Task: estimate the r²SCAN result for AgF6O2SbSe [P21/c, #14].
Answer: net magnetic moment 0.00 μB/atom